Calculated properties

MACE-MPA-0 (machine-learned potential) run on rocksalt EuO, (110) facet, 7.0 Å thick finished: surface energy = 0.90 J/m2
HSE06 run on 3R-MoS2, 2D sheet, 2-layer (remark: doubtful) finished: electron affinity = 4.11 eV; vs experiment: MoS2 (P63/mmc): electron affinity = 4 eV